Simulation summary

Task: estimate the DFT-r2SCAN result for Y4IrTe3 (I4/mmm).
Answer: mean density of states in a window of roughly ±0.4 eV centred on EF 0.712 states/eV per atom and total-energy difference E − E(ordered Cmmm) 202.7 meV per atom

Task: estimate the DFT-r2SCAN result for Hf₄GaSe₈ (hafnium gallium selenide) (F-43m, cubic).
Answer: mean density of states in a window of roughly ±0.4 eV centred on EF 0.420 states/eV per atom

Task: estimate the DFT-PBEsol result for GaAlSTeSe (P1) (-1.5% biaxial strain in the (100) plane).
Answer: electron effective mass 0.25 m₀

Task: estimate the DFT-r2SCAN result for PtCuGaIn intermetallic (F-43m, cubic).
Answer: mass density 11.64 g/cc, average nearest-neighbour interatomic distance 2.738 Å, unit-cell edge length a 6.323 Å and average In-site bond length (8 nearest neighbors) 2.738 Å

Q: What does GAM give for GeSb₂Te₄ (I-4m2, tetragonal)?
A: The V/N is 35.0 A^3/atom.

Q: What does rVV10 give for Mg2MnIBr5 (Cm) (spins alternating (010) planes)?
A: The highest spin magnetic moment among all atomic sites is 4.491 μ_B and the energy referenced to the solution from a ferromagnetic initial guess is -0.71 meV per Mn atom.

Task: estimate the HSE06+D3(BJ) result for Cd2Al2Te4Se (P-3m1).
Answer: calculated VBM–CBM gap 0.97 eV

Task: estimate the DFT-HSE06 result for RbK₂Cu₃P₂ (rubidium potassium copper phosphide) (R-3m, rhombohedral) (+2.25% [11-20] uniaxial strain).
Answer: V/N 24.7 A^3/atom